Computed values

## palladium gold phosphide Pd8Au2P (Immm)
DFT (r2SCAN) results
imaginary dielectric function ε_2 (interband only) at 0.5 eV: 90
imaginary dielectric function ε_2 (interband only) at 0.75 eV: 56
imaginary dielectric function ε_2 (interband only) at 1 eV: 41
imaginary dielectric function ε_2 (interband only) at 1.25 eV: 34
imaginary dielectric function ε_2 (interband only) at 1.5 eV: 29
imaginary dielectric function ε_2 (interband only) at 2 eV: 18

## intermetallic Ca3Co4Sn4 (I-43m), 119Sn Mössbauer spectrum
DFT (r2SCAN) results
Sn Mössbauer isomer shift with respect to CaSnO3 or SnO2: 1.82 mm/s
ΔE_Q(Sn): 1.67 mm/s
tin electric field gradient (V_zz): -20.2 ×10²¹ V/m²
EFG asymmetry parameter η at the Sn site: 0.00

## intermetallic NiRu5Al6 (Immm)
DFT (r2SCAN) results
mean Bader charge on nickel atoms: -0.98 e
mean Bader charge on ruthenium atoms: -2.25 e
mean Bader charge on aluminum atoms: 2.04 e

## intermetallic LaIrIn4 (Cmcm)
DFT (r2SCAN) results
imaginary dielectric function ε_2 (interband only) at 0.5 eV: 61
imaginary dielectric function ε_2 (interband only) at 0.75 eV: 48
imaginary dielectric function ε_2 (interband only) at 1 eV: 39
imaginary dielectric function ε_2 (interband only) at 1.25 eV: 34
imaginary dielectric function ε_2 (interband only) at 1.5 eV: 25
imaginary dielectric function ε_2 (interband only) at 2 eV: 19

## erbium molybdenum boride ErMoB3 (P2_1/m)
DFT (r2SCAN) results
11 component of the elastic stiffness tensor in Voigt notation: 417 GPa
12 component of the elastic stiffness tensor in Voigt notation: 70.5 GPa
13 component of the elastic stiffness tensor in Voigt notation: 122 GPa
22 component of the elastic stiffness tensor in Voigt notation: 500 GPa
23 component of the elastic stiffness tensor in Voigt notation: 96.5 GPa
33 component of the elastic stiffness tensor in Voigt notation: 397 GPa

## L11 CuNi (R-3m)
DFT (r2SCAN) results
average spin moment per Ni atom including induced moments: 0.37 μ_B

## GaIr2Mn2Ti2Ge (P-4m2)
DFT (r2SCAN) results
L*: 75
color coordinate a*: -1
b*: 2
C*: 2

## InRhF6 (R-3)
hybrid DFT (HSE06) results
computed lowest direct bandgap: 4.00 eV
computed band gap with SOC: 3.95 eV

## radium magnesium fluoride RaMgF4 (Cmc2_1)
DFT (r2SCAN) results
effective mass of holes in the a direction: 5.0 m0
c-axis hole mass m_h,c: 5.0 m0
m*_h,b: 8.3 m0

## double perovskite Sr2NiTeO6 (C2/m)
r2SCAN+U results
Néel temperature: 23 K
mean-field critical temperature: 45 K
Curie–Weiss θ: -103 K
magnon bandwidth W: 20 meV
spin-wave velocity along the fastest direction: 12 km s⁻¹
min. magnon speed: 3.0 km s⁻¹
expt.: Néel temperature 35 K (monoclinic double perovskite, powder); Sr2NiTeO6 (phase not stated): Curie-Weiss temperature -210 K (nanostructure, nanocrystalline sample, magnetic susceptibility)

## titanium zinc carbide Ti6ZnC4 (Cmcm)
DFT (r2SCAN) results
ρλ product along the least favorable axis: 40.6 ×10⁻¹⁶ Ω m²

## magnesium rhodium gallium silicide Mg2Rh5GaSi2 (P4/mbm)
DFT (r2SCAN) results
optical absorption per unit volume of a small spherical particle in water between 400 and 700 nm: 19 μm²/μm³
optical absorption per unit volume of a small spherical particle in water between 700 and 1350 nm: 5.5 μm²/μm³

## zinc beryllium selenide ZnBe2Se3 (Cc)
DFT (r2SCAN) results
r2SCAN band gap without spin-orbit coupling: 3.12 eV

## Cs2SiH5F (I4mm)
DFT (r2SCAN) results
effective mass of electrons: 0.57 m0

## PbReO4I (Pmn21)
r2SCAN shifted to the HSE06 gap results
zero-frequency electronic refractive index: 2.27
high-frequency dielectric constant: 5.14
index of refraction at 589 nm: 2.39
birefringence Δn at long wavelengths: 0.152
Δn at 589 nm: 0.218
Abbe number: 12

## SnTeSe3 (P6_3mc)
r2SCAN+rVV10 results
Sn 5s PDOS at E_F (states/eV/Sn atom): 0.013
Sn 5p PDOS at E_F (states/eV/Sn atom): 0.008
Te 5s PDOS at E_F (states/eV/Te atom): 0.001
Te 5p PDOS at E_F (states/eV/Te atom): 0.024
Se 4p PDOS at E_F (states/eV/Se atom): 0.022

## MgNb2O6 (P21/c)
r2SCAN shifted to the HSE06 gap results
direct absorption edge (α = 1 μm⁻¹): 4.61 eV
computed absorption edge offset above E_g: 0.11 eV
direct absorption edge (α = 10 μm⁻¹): 4.89 eV
coefficient of direct absorption for 589 nm light: 0.00 per μm
photovoltaic efficiency limit of a 0.5 μm film from direct optical transitions: 0.0 %

## intermetallic SrPdSn (C2/m), 119Sn Mössbauer spectrum
DFT (r2SCAN) results
Sn Mössbauer isomer shift with respect to CaSnO3 or SnO2: 1.96 mm/s
ΔE_Q(Sn): -1.49 mm/s
tin electric field gradient (V_zz): 15.7 ×10²¹ V/m²
EFG asymmetry parameter η at the Sn site: 0.96

## intermetallic Sc2Rh5Sn (Pbam), 119Sn Mössbauer spectrum
DFT (r2SCAN) results
Sn Mössbauer isomer shift with respect to CaSnO3 or SnO2: 1.38 mm/s
ΔE_Q(Sn): 0.46 mm/s
tin electric field gradient (V_zz): -5.07 ×10²¹ V/m²
EFG asymmetry parameter η at the Sn site: 0.72

## potassium actinium uranium oxide KAc2UO6 (Pnnm)
r2SCAN+U results
magnitude of m_s(U) with SOC: 0.82 μ_B
total spin magnetic moment with spin-orbit coupling: 0.94 μB per formula unit

## CdRb2SbH (P2_1/m)
r2SCAN+rVV10 shifted to the HSE06 gap results
n (λ = 589 nm, E at 29° to a): 2.62
589 nm refractive index for polarization 11° off the c-axis: 2.78
refractive index along the b axis at 589 nm: 3.88

## tantalum niobium gallium boride TaNbGaB (P-3m1)
DFT (r2SCAN) results
ΔE_f: -0.54 eV atom⁻¹

## sodium lanthanum beryllium hydride NaLaBe2H8 (P-3)
DFT (r2SCAN) results
sodium electric field gradient (V_zz): -1.24 ×10²¹ V/m²
EFG asymmetry parameter η at the Na site: 0.00
abs(C_Q) for Na: 3.11 MHz
Na NQR frequency ν_NQR (highest line): 1.56 MHz
lanthanum electric field gradient (V_zz): -8.82 ×10²¹ V/m²
EFG asymmetry parameter η at the La site: 0.00

## C11H15N5O6 (P2_1)
r2SCAN+rVV10 results
mean Bader charge on carbon atoms: 0.59 e
mean Bader charge on hydrogen atoms: 0.28 e
mean Bader charge on oxygen atoms: -0.97 e
mean Bader charge on nitrogen atoms: -0.99 e

## yttrium scandium silicide Y3ScSi2 (Immm)
DFT (r2SCAN) results
B_0: 72 GPa

## KRbTeO3 (P-3)
DFT (r2SCAN) results
n(Te 5p) per atom summed over filled states: 2.1
tellurium 5p band centre (filled states only, valence band top at zero): -3.48 eV
n(O 2p) per atom summed over filled states: 5.1
oxygen 2p band centre (filled states only, valence band top at zero): -1.55 eV

## CaBaGeS4 (P2_1/m)
r2SCAN+rVV10 results
m*_h,b: 0.36 m0
effective hole mass 22° away from the [101] direction: 3.5 m0
effective hole mass 8° away from the [10−1] direction: 6.9 m0

## sodium manganese neptunium sulfide Na3Mn2NpS6 (C2/m)
hybrid DFT (HSE06) results
computed energy band gap: 0.00 eV

## yttrium rhodium gallium silicide Y3Rh9Ga3Si2 (P-62m)
DFT (r2SCAN) results
n(Ga 4p) per atom summed over filled states: 2.2
occupied Ga 4p band center relative to the Fermi level: -3.25 eV
n(Si 3p) per atom summed over filled states: 2.6
occupied Si 3p band center relative to the Fermi level: -4.43 eV

## Sr2Pd3AuGe4 (P-4m2)
DFT (r2SCAN) results
n(Pd 4d) per atom summed over filled states: 9.3
occupied Pd 4d band center relative to the Fermi level: -3.47 eV
n(Au 5d) per atom summed over filled states: 9.6
occupied Au 5d band center relative to the Fermi level: -5.22 eV
n(Ge 4s) per atom summed over filled states: 1.6
occupied Ge 4s band center relative to the Fermi level: -8.63 eV

## Zn3Te2O6Cl2 (C2/m)
r2SCAN+rVV10 results
effective electron mass in the b direction: 0.55 m0
electron effective mass perpendicular to the ab plane: 0.87 m0
electron effective mass along [100]: 1.4 m0

## francium thallium sulfide FrTlS4 (P1)
r2SCAN+rVV10 results
average Bader volume of Fr: 40.9 Å^3
average Bader volume of Tl: 31.8 Å^3
average Bader volume of S: 27.8 Å^3